Computed values

With PBE, we obtain for the chalcopyrite SnZnAs₂(110) surface (6.2 Å slab) (remark: doubtful: it includes the strain energy of another functional's geometry) a surface energy σ of 0.55 J/m^2.
With SevenNet-l3i5 (machine-learned potential), we obtain for the orthorhombic MoTaZr(010) surface (Cmmm) (13.9 Å slab) a surface energy σ of 1.33 J/m^2.